DFT results

formula & symmetry & functional & ΔE$_f$ [eV atom⁻¹] \\
\hline
Ag$_2$UO$_4$ & #139 & r²SCAN+D3(BJ) & -1.9 \\
RaSrSTe & #160 & GGA-PBEsol & -1.8 \\
Nb$_2$Mo$_3$ & #166 & PET-OMat-S (machine-learned potential) & -0.1 \\
SrCaTi$_2$O$_6$ & #44 & HSE06 hybrid DFT & -3.3 \\